[ωB97M-V//ωB97X-D3(BJ)] gaseous MgEt(NH2), name: amido(ethyl)magnesium: Mg 3s share of the extra electron's orbital in the relaxed anion = 44 %, C 2p share of the extra electron's orbital in the relaxed anion = 7 %, share of the extra electron's orbital in the relaxed anion that lies outside the free atoms' occupied shells = 41 %, root-mean-square radius of the extra electron's orbital in the relaxed anion = 3.0 Å